We ran GGA-PBE on monoclinic InGaPAs (space group Cm) ((001) plane strained biaxially by +3%) and found that its ΔE vs. the undeformed cell is 14.22 meV atom⁻¹ and its average in-plane stress (σxx + σyy)/2 (tensile > 0) is 2.950 GPa. We ran PET-OMat-S (machine-learned potential) on hexagonal Cr6AlSiC4 (space group P-6m2) and found that its shear modulus (VRH average) is 117.2 GPa, its E_VRH is 294.1 GPa, its C11 is 344.7 GPa, its C12 is 100.9 GPa, its C13 is 136.9 GPa and its C33 is 364.5 GPa. We ran vdW-DF-cx on rhombohedral SnAl2GeO6 (space group R3) and found that its calculated minimum vertical band gap is 1.925 eV. We ran LDA on IrCo (space group R-3m) (+2.4% uniaxial strain along [11-20]) (remark: doubtful) and found that its ΔE vs. the undeformed cell is 10.54 meV atom⁻¹. We ran optB88-vdW on cubic FePd3 (space group Pm-3m) (cell parameters taken from FeCo3) and found that its calculated energy gap is 0.00 eV. When unstrained FePd3 (Fm-3m) is measured, the band gap is 0 eV (a metal, no gap). When orthorhombic Ca2ZnGe (space group Fmmm) is calculated with GGA-PBE, the ΔHf is -0.44 eV per atom. When monoclinic CrPtO2 (space group C2/m) ((010) plane strained biaxially by +1%) is calculated with GGA-PBEsol, the a is 4.882 Å, the lattice parameter b is 2.877 Å, the length of lattice vector c is 6.367 Å, the theoretical density is 10.68 g/cc, the nearest-neighbor distance averaged over all atoms is 1.973 Å and the shortest center-to-vertex distance in the O coordination polyhedron is 1.958 Å. We ran r²SCAN on orthorhombic Ca2SnTiO6 (space group Pmm2) and found that its calculated energy gap is 3.36 eV.